According to WC, a (010) slab of Ge5S2SeTe2 in Cm, #8 (7.9 Å film) has a valence band maximum below the vacuum level of 4.81 eV.
According to HISS+SOC, a (001) slab of CrLa2O6 in C2/c, #15 (8.0 Å film) has a valence band maximum below the vacuum level of 6.48 eV.
According to hybrid DFT (HSE06), a (010) slab of Pb3SSe2 in P2_1/m, #11 (6.4 Å film) has a valence band maximum below the vacuum level of 4.90 eV.
At the DFT (LDA) level, a (11-20) slab of Cu2ScYO4 in P-3m1, #164 (8.4 Å film) shows a valence band maximum below the vacuum level of 4.39 eV.
According to LAK, the (110) surface of MgLa2O4 in Cmce (10.0 Å film) has a valence band maximum below the vacuum level of 4.95 eV.
At the TM level, a freestanding sheet of CdPSe2S in C2/m, #12 (1 layer) shows a valence band maximum below the vacuum level of 5.84 eV.
According to DFT (r2SCAN), a (11-20) slab of Zn2CdS3 in R3m, #160 (3.9 Å film) has a valence band maximum below the vacuum level of 6.40 eV.
According to PBEsol+D3(BJ), a (11-20) slab of Al4P2AsSb in P3m1, #156 (6.0 Å film) has a valence band maximum below the vacuum level of 5.24 eV.
At the DFT (LDA) level, a freestanding sheet of ZrHfSSe3 in Cm, #8 (3 layers) shows a valence band maximum below the vacuum level of 5.89 eV.
At the hybrid DFT (HSE06) level, a (100) slab of AuCuCs2Br6 in I4/mmm, #139 (11.3 Å film) shows a valence band maximum below the vacuum level of 6.45 eV.
At the DFT (r2SCAN) level, a (100) slab of Cd3Mg2Se2Te3 in I-4m2, #119 (6.7 Å film) shows a valence band maximum below the vacuum level of 5.77 eV.
At the DFT (r2SCAN) level, a (110) slab of alpha-PbO2-type SnO2 in Pbcn, #60 (7.3 Å film) shows a valence band maximum below the vacuum level of 7.60 eV. When SnO2 (P42/mnm) is measured, the ionisation energy is 7.9 eV.
According to DFT (r2SCAN), Sb substituting for Te in a sheet of Mo2SSe2Te (25% Sb) (remark: doubtful) has a valence band maximum below the vacuum level of 5.49 eV.
At the r2SCAN+D4 level, a freestanding sheet of SbSeCl in R-3m, #166 (2 layers) shows a valence band maximum below the vacuum level of 5.99 eV.
At the rVV10 level, a freestanding sheet of TlMoOCl4 in C2, #5 (1 layer) shows a valence band maximum below the vacuum level of 6.33 eV.
According to HSEsol, a sheet of HgI2 has a valence band maximum below the vacuum level of 7.01 eV.